Computed values

ZrO2 (polar orthorhombic Pca2₁) doped with Ga on 6.25% of the cation sublattice and charge-balanced by vacancies on 1.56% of O sites, (111) film, in-plane biaxial strain 0%, a single quasi-random Zr30Ga2O63 configuration by r2SCAN+rVV10 → Bader charge of Ga (average) 2.01 e, Bader charge of Zr (average) 2.69 e, Bader charge of O (average) -1.34 e